Relaxed structures from a DFT study of the recoil ejection of AlH from the surface of initially bare Al(111), then modified (added H: 3.6 per nm²)

They can include metastable forms, forms that only their symmetry keeps from distorting, and reference structures, such as a clean host or a free molecule. Many lattices were held, and may come from another functional. Learned potentials proposed many of the starting structures, and made any amorphous part.

A slab (60 Al and 3 H atoms), relaxed in r2SCAN with the first 24 atoms held:
63
Lattice="9.7696 0 0 -4.8848 8.4608 0 0 0 25.2" pbc="T T F"
Al 3.256 0 2
Al 8.141 0 2
Al 0.814 1.41 2
Al 5.699 1.41 2
Al -1.628 2.82 2
Al 3.256 2.82 2
Al 0.814 4.23 2
Al 5.699 4.23 2
Al -1.628 5.641 2
Al 3.256 5.641 2
Al -4.071 7.051 2
Al 0.814 7.051 2
Al 1.628 0 4.303
Al 6.513 0 4.303
Al -0.814 1.41 4.303
Al 4.071 1.41 4.303
Al 1.628 2.82 4.303
Al 6.513 2.82 4.303
Al -0.814 4.23 4.303
Al 4.071 4.23 4.303
Al -3.256 5.641 4.303
Al 1.628 5.641 4.303
Al -0.814 7.051 4.303
Al 4.071 7.051 4.303
Al 2.445 1.389 6.643
Al -0.003 2.8 6.644
Al 7.32 1.394 6.676
Al 4.868 2.812 6.663
Al 2.438 4.217 6.663
Al 7.316 4.218 6.66
Al 0.002 5.622 6.676
Al 4.873 5.635 6.653
Al -2.441 7.033 6.651
Al 2.443 7.039 6.682
Al 0.001 8.441 6.66
Al 4.874 8.443 6.661
Al 0.841 1.405 9
Al 5.694 1.41 9.022
Al 3.232 2.831 9.044
Al 8.116 2.784 9.032
Al 0.809 4.17 9.036
Al 5.685 4.242 9.002
Al -1.632 5.611 9.018
Al 3.244 5.651 9.033
Al -4.048 7.047 8.989
Al 0.811 7.007 9.028
Al -1.613 8.44 8.995
Al 3.246 8.448 9.07
Al -0.765 1.398 11.326
Al 4.075 1.403 11.335
Al -0.855 4.198 11.345
Al 1.58 5.579 11.341
Al -3.219 8.445 11.339
Al 1.545 8.451 11.349
Al 6.463 2.883 11.361
Al 4.05 4.285 11.364
Al -3.247 5.655 11.371
Al -0.817 7.018 11.366
Al 4.123 7.064 11.355
Al 1.637 2.807 11.681
H 7.342 1.35 12.231
H 2.455 7.165 12.261
H 1.646 2.811 13.291
